Simulation summary

AlB2-type zirconium diboride (space group No. 191), under an applied pressure of 10 GPa by r2SCAN → calculated energy band gap 0.0 eV
Al$_{4}$As$_{3}$Sb (space group No. 121) by PBE → calculated energy band gap 1.1 eV
B$_{2}$NP (space group No. 156) by r2SCAN → calculated energy band gap 0.5 eV
zinc oxide (space group No. 216), under biaxial strain of -0.75% in the (001) plane by GW (G0W0@PBE) → calculated energy band gap 1.8 eV; vs measured: unstrained ZnO (zinc blende, F-43m): band gap 3.27 eV
2H-ScCuO2 (space group P63/mmc) by HSE06 → calculated energy band gap 3.9 eV; vs measured: ScCuO2 (phase not stated): band gap 3.5 eV
B$_{3}$NP$_{2}$ (space group No. 44) by GFN1-xTB (tight binding) → calculated energy band gap 2.1 eV
2H-zinc sulfide, under biaxial strain of +1% in the (0001) plane by LDA → calculated energy band gap 2.2 eV; vs measured: unstrained ZnS (2H, P63mc): band gap 3.91 eV (2 K, gap at Gamma)
MoN$_{2}$Ti (space group No. 187), same cell size and shape as HfMoN$_{2}$ by WC → calculated energy band gap 0.0 eV